We ran GGA-PBEsol on neutral antisite selenium on the mercury sublattice (next to 1 Se and 3 Te) in ordered HgSe0.5Te0.5 in P3m1 (36-atom cell, from the pure elements) and found that its formation enthalpy is 1.38 eV.